ZrNi₂Ga in Fm-3m, keeping the TiNi₂Ga lattice
functional: DFT-r2SCAN
magnetic moment per atom: 0.00 Bohr magnetons per atom